Calculated properties

Compound; Symmetry; Case; Theory; Remark; Result
As + Xe system (two neutral atoms in free space); -; lowest electronic state found, the interaction energy over the bare nuclei's repulsion; scalar-relativistic r2SCAN; not checked against measurements; "screening function (0.7 Å apart) 0.0238; screening function (0.8 Å apart) 0.0166; screening function (0.9 Å apart) 0.0116; screening function (1 Å apart) 0.00836; screening function (1.1 Å apart) 0.00616; screening function (1.2 Å apart) 0.00460"
wurtzite AlN with B on 4.17% of the cation sites; -; (0001) film at -3% biaxial strain, one quasi-random Al46B2N48 cell; r2SCAN+rVV10; not checked against measurements; "lattice constant a 2.990 Å; lattice constant c 5.018 Å"
elementary step TiI2* + * → TiI* + I* on Al3Ti(110) with Al termination; -; -; RPBE//rev-vdW-DF2; the program warned about an electronic state; activation barrier from the adsorbed reactant 0.60 eV
a-InGaZnO (In:Ga:Zn = 2:1:1); -; "O atom (bonded to 2 In, 1 Ga and 1 Zn; 3.58 Å from the defect) at interstitial H (charge +1; as a hydroxyl; nearest metals In at 2.6 Å, In at 2.8 Å, In at 2.8 Å, In at 3.0 Å and Ga at 3.1 Å)"; HSE06 on r2SCAN geometries; "such values missed their lab check; a learned potential made the glass"; quadrupole coupling C_Q of ¹⁷O 5.07 MHz
amorphous HfO2 with 6.7 OH per nm²; -; "surface O atom (bonded to H and Hf, and to Mo of the adsorbate; 1.9 Å below the adsorbate-free surface's top heavy atom) beside intact adsorbed MoO2Cl2, coverage 0.84 per nm²"; HSE06 ΔSCF on r2SCAN+rVV10 geometries; "its lab check passed, but had no case like this; one small patch, and a learned potential made the glass"; "core-level O 1s binding energy (from the vacuum level of the adsorbate-free surface, calibrated to one measured line) 536.37 eV; core-level O 1s binding-energy shift (relative to the substrate's own line) 2.03 eV"
bare Rh(111); -; "surface Rh atom (bonded to 9 Rh, and to N of the adsorbate; 0.1 Å above the adsorbate-free surface's top heavy atom; one of 2 alike) beside intact adsorbed SiH(NMe2)3, coverage 1.01 per nm²"; r2SCAN on r2SCAN+rVV10 geometries; "partly dissociated, with a bond stretched by over 18%; at best metastable, as a reacted form is lower"; "Bader charge of Rh (ground state) 0.15 e; Bader charge of Rh (with the core hole, counting its charge) 0.02 e"
amorphous In-Ga-Zn oxide (In:Ga:Zn = 3:1:2); -; Zn atom (bonded to 5 O at 2.00 to 2.17 Å), defect-free, quenched sample 3; DFT-r2SCAN; "such values missed their lab check; a learned potential made the glass; the sign means little, as η is near 1"; "quadrupole coupling C_Q of ⁶⁷Zn -16.5 MHz; field-gradient asymmetry η 0.92"
H-precovered 4H-SiC(000-1) surface with bilayer steps, bare only where the reaction needs open sites; -; "reaction PH3(g) → PH2* + H* (dissociative adsorption; PH2 goes to the Si atom and H to the C atom) at an atom of a step's edge and a top atom bonded to it (bare Si and bare C), 2.62 nm² cell"; r2SCAN+rVV10; -; "Bader charge of the reacting C atom at the transition state -2.68 e; Bader charge of the reacting Si atom at the transition state 2.78 e; Bader charge of the reacting P atom at the transition state 0.83 e; Bader charge of the reacting H atom at the transition state 0.06 e"
loss of H⁻ from SiH(NCO) on gas-phase electron attachment to leave neutral Si(NCO); -; -; r2SCAN-D4//ωB97X-D3(BJ); not checked against measurements; thermochemical threshold energy at 0 K 2.27 eV
cassiterite (tin dioxide); -; nearest-neighbor Vac_O–F_O pair, charge +1, atom: Sn with 4 O at 2.04 to 2.11 Å and 1 F at 2.27 Å, 1.9 Å from the defect; r2SCAN ΔSCF; such values missed their lab check, which had only other elements; "core-level Sn 3d binding-energy shift (relative to the perfect crystal) 0.09 eV; initial-state part of the Sn 3d shift (relative to the perfect crystal) 0.72 eV; final-state (screening) part of the Sn 3d shift (relative to the perfect crystal) -0.63 eV"
B2 RuAl; Pm-3m; vacancy of Ru; RPBE; not checked against measurements; "relaxation volume -1.9 Å³; slope of the formation energy with tensile biaxial strain in the (001) plane 24 meV/%; slope of the formation energy with tensile strain under uniaxial stress along [100] 8 meV/%"
Cu at the Mo/TiN coincidence phase boundary, (110) plane of Mo against the N-terminated (111) plane of TiN; -; one solute atom per 0.98 nm², matched at 14:13 surface cells, rotated by 0.8°, TiN strained by 0.2% and -2.7%; RPBE; "the same calculation in r2SCAN missed its lab check; an idealized interface, with no sites tried inside the TiN; the fracture surfaces are metastable"; Rice-Wang change in the work of separation per solute atom (negative if embrittling) (solute on the TiN fracture surface) -0.79 eV
Pca2₁ ZrO2; -; (101) film at +2% biaxial strain, single domain, axis 1 the long one and 3 along the polarization as counted from fluorite; DFT-PBEsol; not checked against measurements; "piezoelectric constant e33 -1.61 C/m²; piezoelectric constant e31 -2.34 C/m²; piezoelectric constant e32 -1.83 C/m²; piezoelectric constant e15 -0.33 C/m²; piezoelectric constant e24 0.85 C/m²"
gaseous Ge(SMe)4; -; name: tetrakis(methanethiolato)germane; ωB97M-V without VV10//ωB97X-D3(BJ); -; dipole moment 0.00 D
β-phase ZrF4(100); -; reaction Zr(HCOO)2* + F* + HCOOH(g) → Zr(HCOO)3* + HF(g) at a top Zr atom (originally bonded to 6 F), 1.54 nm² cell; r2SCAN+rVV10; not checked against measurements; reaction energy of the ligand's uptake -0.44 eV
a-InGaZnO (In:Ga:Zn = 1:4:1); -; "Ga atom (bonded to 5 O; to 4 O without the defect; 3.98 Å from the defect) at interstitial H (charge -1; as H on metal; nearest metals Ga at 1.6 Å, Ga at 2.5 Å, In at 2.7 Å, Ga at 2.9 Å and Ga at 3.4 Å)"; HSE06 on r2SCAN geometries; "such values missed their lab check; a learned potential made the glass; usually not the lowest form at this charge"; quadrupole coupling C_Q of ⁷¹Ga -20.5 MHz